Calculated properties

Al (space group Fm-3m), under a constant hydrostatic pressure of 8 GPa, in tension along [100], other stresses relaxed, stress and strain counted from the hydrostatic state
functional: RPBE
remark: past the first instability in r2SCAN
true tensile stress σ at ε = 32.5%: 19.1 GPa
true tensile stress σ at ε = 35%: 19.4 GPa
true tensile stress σ at ε = 37.5%: 19.6 GPa
true tensile stress σ at ε = 40%: 19.7 GPa
true tensile stress σ at ε = 42.5%: 19.6 GPa
true tensile stress σ at ε = 45%: 19.5 GPa

tetragonal molybdenum silicide MoSi$_2$ (space group #139), C11b structure, [100] tension at a constant hydrostatic pressure of 8 GPa, other stress components relaxed, stress and strain relative to the hydrostatic state
functional: DFT-PBEsol
true tensile stress σ at ε = 1%: 3.93 GPa
true tensile stress σ at ε = 2.5%: 9.56 GPa
true tensile stress σ at ε = 5%: 18.2 GPa
true tensile stress σ at ε = 7.5%: 25.6 GPa
true tensile stress σ at ε = 10%: 32.0 GPa
true tensile stress σ at ε = 12.5%: 37.2 GPa

cubic titanium nitride TiN (space group #225), under uniaxial tension along [210], all other stress components relaxed
functional: DFT-PBEsol
true tensile stress σ at ε = 1%: 5.03 GPa
true tensile stress σ at ε = 2.5%: 11.8 GPa
true tensile stress σ at ε = 5%: 21.3 GPa
true tensile stress σ at ε = 7.5%: 28.9 GPa
true tensile stress σ at ε = 10%: 34.2 GPa

cubic cerium oxide CeO$_2$ (space group #225), CaF2-type, under uniaxial tensile stress along [110]
functional: DFT-r2SCAN
true tensile stress σ at ε = 1%: 1.67 GPa
true tensile stress σ at ε = 2.5%: 3.94 GPa
true tensile stress σ at ε = 5%: 7.19 GPa
true tensile stress σ at ε = 7.5%: 9.99 GPa
true tensile stress σ at ε = 10%: 12.3 GPa
true tensile stress σ at ε = 12.5%: 14.2 GPa

gallium arsenide GaAs (space group #216), ordered substitutional alloy with Cd occupying 1/8 of the Ga sites, cell formula Ga$_7$CdAs$_8$, SG F$\bar{4}$3m, charge 0, tensile axis [111], other σ$_{ij}$ = 0
functional: DFT-r2SCAN
true tensile stress σ at ε = 15%: 11.7 GPa
true tensile stress σ at ε = 16.2%: 11.6 GPa
true tensile stress σ at ε = 17.5%: 8.80 GPa

AlN (space group P63mc), ordered alloy with Sc on 1 of 6 Al sites, wurtzite structure, neutral Al5ScN6 cell of symmetry P31m, in tension along [0001], other stresses relaxed
functional: DFT-r2SCAN
true tensile stress σ at ε = 15%: 36.5 GPa
true tensile stress σ at ε = 16%: 36.7 GPa
true tensile stress σ at ε = 17.5%: 36.0 GPa

rhombohedral aluminum oxide Al$_2$O$_3$ (space group #167), corundum structure, uniaxial tension along [10$\bar{1}$0], all other stress components relaxed
functional: DFT-r2SCAN
true tensile stress σ at ε = 10.8%: 29.7 GPa
true tensile stress σ at ε = 12.5%: 28.5 GPa

cubic Cu (space group #225), stretched along [111] with all other stress components relaxed to a constant 4 GPa hydrostatic pressure, stress and strain in excess of their hydrostatic values
functional: RPBE
remark: past the first instability in r2SCAN
true tensile stress σ at ε = 12.5%: 18.1 GPa
true tensile stress σ at ε = 15%: 19.9 GPa
true tensile stress σ at ε = 17.5%: 21.2 GPa
true tensile stress σ at ε = 20%: 22.0 GPa
true tensile stress σ at ε = 22.5%: 22.4 GPa
true tensile stress σ at ε = 25%: 22.5 GPa

hexagonal Ru (space group #194), stretched along [0001] with all other stress components relaxed to a constant 4 GPa hydrostatic pressure, stress and strain in excess of their hydrostatic values
functional: RPBE
remark: past the first instability in r2SCAN
true tensile stress σ at ε = 10%: 41.0 GPa
true tensile stress σ at ε = 12.5%: 46.4 GPa
true tensile stress σ at ε = 15%: 49.2 GPa
true tensile stress σ at ε = 17.5%: 49.8 GPa
true tensile stress σ at ε = 20%: 49.5 GPa
true tensile stress σ at ε = 22.5%: 48.7 GPa

GaN (space group P63mc), wurtzite structure, under a constant hydrostatic tension of 2 GPa, in tension along [2-1-10], other stresses relaxed, stress and strain counted from the hydrostatic state
functional: RPBE
true tensile stress σ at ε = 1%: 2.58 GPa
true tensile stress σ at ε = 2.5%: 6.16 GPa
true tensile stress σ at ε = 5%: 11.7 GPa
true tensile stress σ at ε = 7.5%: 16.5 GPa
true tensile stress σ at ε = 10%: 20.5 GPa
true tensile stress σ at ε = 12.5%: 23.8 GPa

cubic niobium nitride NbN (space group #225), under uniaxial tension along [110], all other stress components relaxed
functional: DFT-r2SCAN
remark: in r2SCAN the structure is unstable, or nearly so, even before it's strained
true tensile stress σ at ε = 7.2%: 12.1 GPa
true tensile stress σ at ε = 7.5%: 11.5 GPa

cubic Si (space group #227), uniaxial deformation normal to the (100) planes, Poisson effect suppressed
functional: RPBE
true tensile stress σ at ε = 36%: 25.0 GPa

hexagonal Co (space group #194), stretched along [2$\bar{1}$$\bar{1}$0] with all other stress components relaxed to a constant 8 GPa hydrostatic pressure, stress and strain in excess of their hydrostatic values
functional: DFT-PBEsol
true tensile stress σ at ε = 10%: 14.5 GPa

orthorhombic titanium silicide TiSi$_2$ (space group #70), C54, lattice parameters b < a < c, under purely uniaxial tensile stress in the [001] direction
functional: DFT-r2SCAN
remark: past the first instability in r2SCAN
true tensile stress σ at ε = 10%: 25.6 GPa
true tensile stress σ at ε = 12.5%: 27.8 GPa
true tensile stress σ at ε = 15%: 29.2 GPa
true tensile stress σ at ε = 17.5%: 30.5 GPa
true tensile stress σ at ε = 20%: 31.2 GPa
true tensile stress σ at ε = 22.5%: 31.2 GPa

BaTiO3 (space group P4mm), tetragonal perovskite structure, in tension along [110], other stresses relaxed
functional: DFT-r2SCAN
remark: in r2SCAN the structure is unstable, or nearly so, even before it's strained
true tensile stress σ at ε = 15%: 31.4 GPa
true tensile stress σ at ε = 17.5%: 35.0 GPa
true tensile stress σ at ε = 20%: 38.1 GPa
true tensile stress σ at ε = 22.5%: 40.9 GPa
true tensile stress σ at ε = 25%: 43.2 GPa
true tensile stress σ at ε = 27.5%: 45.3 GPa

AuAl2 (space group Fm-3m), fluorite-type structure, in tension along [100], other stresses relaxed
functional: DFT-r2SCAN
remark: past the first instability in r2SCAN
true tensile stress σ at ε = 17.5%: 12.7 GPa
true tensile stress σ at ε = 20%: 14.6 GPa
true tensile stress σ at ε = 22.5%: 16.3 GPa
true tensile stress σ at ε = 25%: 17.7 GPa
true tensile stress σ at ε = 27.5%: 18.9 GPa
true tensile stress σ at ε = 30%: 20.0 GPa